Computed values

According to r2SCAN meta-GGA, N substituting for C in Mn2FeGaC (P2/m) (1 in 6) has a substitution energy of -0.86 eV.

According to HSE06 hybrid DFT, a neutral Sn vacancy (site 1 of 5) in Sn5Ge11 (P1) (48-atom cell) has a density of states within about 0.4 eV of the Fermi level of 0.137 states/eV per atom.